Computed values

PBE run on negatively charged NV center in diamond at a strain of (−0.3%, −0.3%, 0%) finished: radiative lifetime = 28.1 ns
ΔSCF r2SCAN with transition dipole from the orbitals run on OV⁰ defect with one side-site and one back-site C atom in cubic SiC strained by (+2%, +2%, −2%) finished: radiative lifetime = 52.3 ns